Calculated properties

formula	symmetry	case	theory	remark	result
monoclinic HfO2	P21/c	vacancy of Hf next to a vacancy of O, charge -2, on the O site with 3 Hf at 2.04 to 2.14 Å	r2SCAN meta-GGA	such values missed their lab check	O 1s BE(defective) − BE(pristine), initial state only, single atom, 2nd highest value of 3 kinds of site at 3.1 Å from the defect centre -0.10 eV; oxygen 1s initial-state core-level shift (CLS) in binding energy with respect to the pristine crystal, for the one atom with the highest value among 3 inequivalent types 3.1 Å from the center of the defect 0.17 eV; initial-state O 1s core-level binding energy shift relative to the pristine crystal, averaged over 2 atoms at 3.3 Å from the defect center (lower value of 2 inequivalent site types at that distance) -1.21 eV; O 1s BE(defective) − BE(pristine), initial state only, single atom, higher-valued of 2 kinds of site at 3.3 Å from the defect centre -0.28 eV; O 1s EB(defective) − EB(pristine) in the initial-state picture for an atom 4.1 Å from the defect centre -0.24 eV
β-Ga2O3	-	P dopant on an O site (P_O), charge state -1, at the O site coordinated by 3 Ga at 1.84–1.94 Å	r2SCAN meta-GGA	such values missed their lab check	initial-state O 1s core-level binding energy shift relative to the pristine crystal, averaged over 2 atoms at 2.8 Å from the defect center (lower value of 2 inequivalent site types at that distance) -0.77 eV; initial-state O 1s core-level binding energy shift relative to the pristine crystal, averaged over 2 atoms at 2.8 Å from the defect center (higher value of 2 inequivalent site types at that distance) -0.57 eV; O 1s EB(defective) − EB(pristine) in the initial-state picture for an atom 2.9 Å from the defect centre -0.65 eV; ΔEB(O 1s) relative to the perfect crystal (initial state, mean of 3 atoms 3.2 Å from the defect centre) -0.41 eV; O 1s EB(defective) − EB(pristine) in the initial-state picture for an atom 3.3 Å from the defect centre -0.28 eV; O 1s EB(defective) − EB(pristine) in the initial-state picture for an atom 3.4 Å from the defect centre -0.55 eV
ordered Hf0.5Zr0.5O2	Pc	F–Mg defect pair (F_O–Mg_Hf), polar orthorhombic phase, alternating Hf/Zr (001) layers, charge state -1, O site coordinated by 2 Hf (2.04–2.13 Å) and 1 Zr (2.17 Å)	r2SCAN meta-GGA	such values missed their lab check	O 1s BE(defective) − BE(pristine), initial state only, single atom, 2nd highest value of 3 kinds of site at 3.2 Å from the defect centre -0.12 eV; oxygen 1s initial-state core-level shift (CLS) in binding energy with respect to the pristine crystal, for the one atom with the highest value among 3 inequivalent types 3.2 Å from the center of the defect -0.06 eV; O 1s EB(defective) − EB(pristine) in the initial-state picture for an atom 3.4 Å from the defect centre -0.06 eV; oxygen 1s initial-state core-level shift (CLS) in binding energy with respect to the pristine crystal, for the one atom with the lower value among 2 inequivalent types 3.5 Å from the center of the defect -0.12 eV; O 1s BE(defective) − BE(pristine), initial state only, single atom, higher-valued of 2 kinds of site at 3.5 Å from the defect centre 0.01 eV
quartz (SiO2)	P3_221	O vacancy (V_O), defect charge of 0	r2SCAN meta-GGA	such values missed their lab check	O 1s EB(defective) − EB(pristine) in the initial-state picture for an atom 3.5 Å from the defect centre -0.10 eV; oxygen 1s initial-state core-level shift (CLS) in binding energy with respect to the pristine crystal, for the one atom with the lower value among 2 inequivalent types 3.6 Å from the center of the defect -0.10 eV; initial-state O 1s core-level binding energy shift relative to the pristine crystal, averaged over 3 atoms at 3.6 Å from the defect center (higher value of 2 inequivalent site types at that distance) 0.06 eV; O 1s EB(defective) − EB(pristine) in the initial-state picture for an atom 5.2 Å from the defect centre -0.06 eV
InGaZnO4	P2/m	Ga on Zn's site next to a vacancy of Zn, Ga and Zn ordered in rows, charge -1	r2SCAN meta-GGA	such values missed their lab check	ΔEB(O 1s) relative to the perfect crystal (initial state, mean of 2 atoms 4.3 Å from the defect centre) -0.55 eV
monoclinic ZrO2	P21/c	N on O's site next to interstitial H, charge +2, on the O site with 3 Zr at 2.05 to 2.16 Å	r2SCAN meta-GGA	such values missed their lab check	O 1s BE(defective) − BE(pristine), initial state only, single atom, higher-valued of 2 kinds of site at 3.0 Å from the defect centre 0.47 eV; O 1s EB(defective) − EB(pristine) in the initial-state picture for an atom 3.1 Å from the defect centre 0.37 eV; O 1s EB(defective) − EB(pristine) in the initial-state picture for an atom 3.2 Å from the defect centre 0.43 eV; O 1s EB(defective) − EB(pristine) in the initial-state picture for an atom 4.2 Å from the defect centre 0.54 eV; O 1s EB(defective) − EB(pristine) in the initial-state picture for an atom 4.8 Å from the defect centre 0.52 eV; O 1s EB(defective) − EB(pristine) in the initial-state picture for an atom 4.9 Å from the defect centre 0.47 eV
c-In2O3	-	Hf–O defect pair (Hf_In–O_i), charge state -1, at the In site coordinated by 6 O at 2.13–2.23 Å	r2SCAN meta-GGA	such values missed their lab check	O 1s EB(defective) − EB(pristine) in the initial-state picture for an atom 1.0 Å from the defect centre -1.63 eV; initial-state O 1s core-level binding energy shift relative to pristine bulk for an atom 2.1 Å from the defect center (3rd highest value among 3 inequivalent site types at that distance) -1.01 eV; O 1s BE(defective) − BE(pristine), initial state only, single atom, 2nd highest value of 3 kinds of site at 2.1 Å from the defect centre -0.68 eV; oxygen 1s initial-state core-level shift (CLS) in binding energy with respect to the pristine crystal, for the one atom with the highest value among 3 inequivalent types 2.1 Å from the center of the defect -0.53 eV; O 1s EB(defective) − EB(pristine) in the initial-state picture for an atom 2.6 Å from the defect centre -0.35 eV; O 1s EB(defective) − EB(pristine) in the initial-state picture for an atom 3.0 Å from the defect centre -0.36 eV
corundum (Al2O3)	-	Ga–vacancy defect pair (Ga_Al–V_O), defect charge of +2	r2SCAN meta-GGA	such values missed their lab check	O 1s BE(defective) − BE(pristine), initial state only, single atom, higher-valued of 2 kinds of site at 3.2 Å from the defect centre 1.17 eV; ΔEB(O 1s) relative to the perfect crystal (initial state, mean of 2 atoms 3.6 Å from the defect centre) 0.93 eV; O 1s EB(defective) − EB(pristine) in the initial-state picture for an atom 3.7 Å from the defect centre 1.05 eV